First-principles data

Calculations on WCr3Sb8 (P422) (under biaxial strain of -2.4% in the (110) plane) with optPBE-vdW yield a D(E) averaged from about 0.4 eV below to about 0.4 eV above E_F of 0.659 states/eV per atom, a spin polarisation near the Fermi level of 29.46 %, a max. atomic spin moment m_s of 2.874 μB, a strain energy of 14.25 meV/atom and a ⟨σ_∥⟩ (tension positive) of -4.523 GPa. Calculations on RbLiTlSb (R3m) with r²SCAN-L yield an average volume per atom of 34.1 Å^3/atom. With HSE06+BSE, we obtain for Na2BaSnCl6 (R3) a binding energy E_b of the lowest-energy direct exciton of 0.913 eV, a lowest bright exciton energy of 3.858 eV and a n at 589 nm including e–h interaction of 2.018. With optB88-vdW, we obtain for V2ZrN3 (R32) (cell parameters taken from ZrNb2N3) a total magnetic moment per atom of 0.15 μ_B/atom.